Calculated properties

DFT (r2SCAN) gives an O atom (bonded to 2 Ga and 1 Zn; 2.48 Å from the defect) at an O vacancy holding two H (charge 0; as two H on metals; the missing O was bonded to 2 In, 1 Ga and 1 Zn; nearest metals Zn at 2.1 Å, In at 2.2 Å, Ga at 2.3 Å, In at 2.4 Å and In at 3.3 Å) in amorphous In-Ga-Zn-O (In:Ga:Zn = 1:2:1) (remark: not checked against measurements; a learned potential made the glass; with the core hole its sign may differ) an initial-state O 1s core-level binding energy shift relative to the O average in the defect-free film of -0.13 eV and an initial-state ΔBE(O 1s) vs. the same atom without the defect of -0.01 eV.
DFT (r2SCAN) gives an O atom (bonded to 4 Zn; 3.78 Å from the defect) at an O vacancy with one H 4.0 Å away (charge -1; as H on metal; the missing O was bonded to 2 Ga and 2 Zn; the metals nearest to the vacant site are Ga at 1.3 Å, Zn at 1.8 Å, Zn at 2.0 Å, Zn at 3.1 Å and Ga at 3.6 Å) in amorphous In-Ga-Zn oxide (In:Ga:Zn = 1:3:6) (remark: not checked against measurements; a learned potential made the glass; metals trap two of the electrons, and in HSE06 such forms are almost never as stable as charge +1; includes a lasting rearrangement of the glass; without the cell's charged background, about 0.2 eV higher per unit of positive charge; with the core hole its sign may differ) an initial-state O 1s core-level binding energy shift relative to the O average in the defect-free film of -0.03 eV and an initial-state ΔBE(O 1s) vs. the same atom without the defect of -0.19 eV.
DFT (r2SCAN) gives an O atom (neighbours Zn at 2.02 Å (which has 5 O), In at 2.11 Å (5 O), In at 2.19 Å (5 O), In at 2.21 Å (5 O); 2.55 Å from the defect) at an O vacancy holding two H (charge 0; as two H on metals; the missing O was bonded to 4 In; nearest metals In at 2.1 Å, In at 2.2 Å, In at 2.5 Å, In at 2.5 Å and Ga at 3.6 Å) in amorphous In-Ga-Zn oxide (In:Ga:Zn = 3:1:2) (remark: not checked against measurements; a learned potential made the glass; with the core hole its sign may differ) an initial-state O 1s core-level binding energy shift relative to the O average in the defect-free film of 0.29 eV and an initial-state ΔBE(O 1s) vs. the same atom without the defect of 0.54 eV.
DFT (r2SCAN) gives an O atom (bonded to 1 Ga and 2 Zn; 3.96 Å from the defect) at interstitial H (charge -1; as a hydroxyl; nearest metals In at 2.5 Å, Zn at 2.7 Å, Zn at 2.7 Å, In at 3.6 Å and Ga at 3.6 Å) in low-density a-InGaZnO₄ (ρ = 4.75 g/cm³) (remark: not checked against measurements; a learned potential made the glass; metals trap two of the electrons, and in HSE06 such forms are almost never as stable as charge +1; without the cell's charged background, about 0.2 eV higher per unit of positive charge; with the core hole its sign may differ) an initial-state O 1s core-level binding energy shift relative to the O average in the defect-free film of -0.38 eV and an initial-state ΔBE(O 1s) vs. the same atom without the defect of -0.06 eV.
DFT (r2SCAN) gives an O atom (neighbours Ga at 1.84 Å (which has 4 O), Ga at 1.84 Å (5 O), Zn at 2.05 Å (4 O)) in amorphous ternary oxide containing gallium and zinc in a mole ratio of 2 to 1 (sample 5, generated by quenching, no defect introduced) (remark: not checked against measurements; a learned potential made the glass) an initial-state O 1s core-level binding energy shift relative to the O average in the defect-free film of 0.05 eV.
DFT (r2SCAN) gives an O atom (bonded to 3 Ga; 3.39 Å from the defect) at interstitial H (charge -1; as H on metal; nearest metals Ga at 1.6 Å, Ga at 1.8 Å, Ga at 2.8 Å, Ga at 2.9 Å and Ga at 3.0 Å) in amorphous Ga2O3 (remark: not checked against measurements; a learned potential made the glass; usually not the lowest form at this charge; without the cell's charged background, about 0.2 eV higher per unit of positive charge; with the core hole its sign may differ) an initial-state O 1s core-level binding energy shift relative to the O average in the defect-free film of 0.70 eV and an initial-state ΔBE(O 1s) vs. the same atom without the defect of 0.20 eV.
DFT (r2SCAN) predicts that an O atom (bonded to 1 In and 2 Ga; to 1 In, 2 Ga and 1 Zn without the defect; 3.42 Å from the defect) at interstitial H (charge -1; as a hydroxyl; nearest metals Ga at 2.5 Å, Ga at 2.5 Å, Ga at 2.7 Å, Ga at 2.9 Å and Zn at 2.9 Å) in amorphous In-Ga-Zn oxide (In:Ga:Zn = 1:4:1) (remark: not checked against measurements; a learned potential made the glass; metals trap two of the electrons, and in HSE06 such forms are almost never as stable as charge +1; includes a lasting rearrangement of the glass; without the cell's charged background, about 0.2 eV higher per unit of positive charge; with the core hole its sign may differ) has an initial-state O 1s core-level binding energy shift relative to the O average in the defect-free film of -0.48 eV and an initial-state ΔBE(O 1s) vs. the same atom without the defect of -0.59 eV.
DFT (r2SCAN) gives an O atom (bonded to 3 In and 1 Zn; 3.49 Å from the defect) at an O vacancy (charge +2; the missing O was bonded to 2 In and 1 Zn; nearest metals In at 2.3 Å, Zn at 2.4 Å, In at 2.6 Å, Zn at 2.9 Å and In at 3.1 Å) in amorphous In-Ga-Zn oxide (In:Ga:Zn = 4:1:1) (remark: not checked against measurements; a learned potential made the glass; without the cell's charged background, about 0.2 eV higher per unit of positive charge; with the core hole its sign may differ) an initial-state O 1s core-level binding energy shift relative to the O average in the defect-free film of 0.21 eV and an initial-state ΔBE(O 1s) vs. the same atom without the defect of 0.05 eV.
DFT (r2SCAN) gives an O atom (bonded to 3 In and 1 Zn; 3.53 Å from the defect) at an O vacancy holding two H (charge 0; as two H on metals; the missing O was bonded to 2 In and 1 Ga; nearest metals In at 1.8 Å, In at 2.1 Å, Ga at 2.9 Å, In at 3.2 Å and In at 3.5 Å) in amorphous In-Ga-Zn-O (In:Ga:Zn = 10:1:1) (remark: not checked against measurements; a learned potential made the glass; with the core hole its sign may differ) an initial-state O 1s core-level binding energy shift relative to the O average in the defect-free film of -0.19 eV and an initial-state ΔBE(O 1s) vs. the same atom without the defect of 0.06 eV.
DFT (r2SCAN) gives an O atom (bonded to 3 In and 1 Zn; 3.14 Å from the defect) at an O vacancy (charge 0; the missing O was bonded to 3 In; nearest metals In at 1.7 Å, In at 1.8 Å, In at 2.1 Å, In at 3.5 Å and In at 3.8 Å) in amorphous ternary oxide containing indium and zinc in a mole ratio of 5 to 1 (remark: not checked against measurements; a learned potential made the glass; it may ionize in a larger cell; with the core hole its sign may differ) an initial-state O 1s core-level binding energy shift relative to the O average in the defect-free film of 0.17 eV and an initial-state ΔBE(O 1s) vs. the same atom without the defect of 0.16 eV.
DFT (r2SCAN) gives an O atom (bonded to 1 In and 2 Ga; 3.76 Å from the defect) at an O vacancy holding one H (charge +1; as H on metal; the missing O was bonded to 1 In, 2 Ga and 1 Zn; nearest metals Ga at 1.8 Å, Zn at 2.2 Å, In at 2.4 Å, Ga at 3.1 Å and Zn at 3.5 Å) in amorphous In-Ga-Zn-O (In:Ga:Zn = 2:3:1) (remark: not checked against measurements; a learned potential made the glass; includes a lasting rearrangement of the glass; without the cell's charged background, about 0.2 eV higher per unit of positive charge; with the core hole its sign may differ) an initial-state O 1s core-level binding energy shift relative to the O average in the defect-free film of -0.22 eV and an initial-state ΔBE(O 1s) vs. the same atom without the defect of 0.04 eV.
DFT (r2SCAN) predicts that an O atom (bonded to 1 In, 1 Ga and 2 Zn; 3.80 Å from the defect) at interstitial H (charge +1; as a hydroxyl; nearest metals Zn at 2.3 Å, Ga at 2.5 Å, Ga at 2.6 Å, In at 2.6 Å and In at 2.9 Å) in amorphous In-Ga-Zn oxide (In:Ga:Zn = 2:1:3) (remark: not checked against measurements; a learned potential made the glass; without the cell's charged background, about 0.2 eV higher per unit of positive charge; with the core hole its sign may differ) has an initial-state O 1s core-level binding energy shift relative to the O average in the defect-free film of -0.05 eV and an initial-state ΔBE(O 1s) vs. the same atom without the defect of 0.07 eV.
DFT (r2SCAN) gives an O atom (bonded to 1 Ga and 2 Zn; 2.77 Å from the defect) at interstitial H (charge -1; as H on metal; nearest metals Zn at 1.6 Å, Ga at 2.9 Å, In at 3.0 Å, Zn at 3.0 Å and In at 3.5 Å) in amorphous In-Ga-Zn-O (In:Ga:Zn = 2:1:2) (remark: not checked against measurements; a learned potential made the glass; usually not the lowest form at this charge; without the cell's charged background, about 0.2 eV higher per unit of positive charge; with the core hole its sign may differ) an initial-state O 1s core-level binding energy shift relative to the O average in the defect-free film of -0.12 eV and an initial-state ΔBE(O 1s) vs. the same atom without the defect of -0.16 eV.
DFT (r2SCAN) predicts that an O atom (bonded to 4 Zn; 3.33 Å from the defect) at an O vacancy (charge 0; the missing O was bonded to 1 Ga and 3 Zn; nearest metals Ga at 1.4 Å, Zn at 1.6 Å, Zn at 2.2 Å, Zn at 2.3 Å and Zn at 3.2 Å) in amorphous ternary oxide containing gallium and zinc in a mole ratio of 1 to 2 (remark: not checked against measurements; a learned potential made the glass; with the core hole its sign may differ) has an initial-state O 1s core-level binding energy shift relative to the O average in the defect-free film of -0.23 eV and an initial-state ΔBE(O 1s) vs. the same atom without the defect of 0.11 eV.
DFT (r2SCAN) predicts that an O atom (bonded to 1 In and 2 Ga; 3.42 Å from the defect) at an O vacancy holding one H (charge +1; as H on metal; the missing O was bonded to 3 In and 1 Zn; nearest metals In at 2.1 Å, In at 2.2 Å, Zn at 2.2 Å, In at 2.4 Å and Ga at 2.9 Å) in amorphous In-Ga-Zn-O (In:Ga:Zn = 3:1:1) (remark: not checked against measurements; a learned potential made the glass; without the cell's charged background, about 0.2 eV higher per unit of positive charge; with the core hole its sign may differ) has an initial-state O 1s core-level binding energy shift relative to the O average in the defect-free film of -0.04 eV and an initial-state ΔBE(O 1s) vs. the same atom without the defect of 0.05 eV.
DFT (r2SCAN) predicts that an O atom (bonded to 3 Ga; 2.32 Å from the defect) at an O vacancy (charge +2; the missing O was bonded to 4 Ga; nearest metals Ga at 2.0 Å, Ga at 2.1 Å, Ga at 2.3 Å, Ga at 2.4 Å and Ga at 3.6 Å) in amorphous ternary oxide containing gallium and zinc in a mole ratio of 5 to 1 (remark: not checked against measurements; a learned potential made the glass; without the cell's charged background, about 0.2 eV higher per unit of positive charge; with the core hole its sign may differ) has an initial-state O 1s core-level binding energy shift relative to the O average in the defect-free film of 0.64 eV and an initial-state ΔBE(O 1s) vs. the same atom without the defect of 0.65 eV.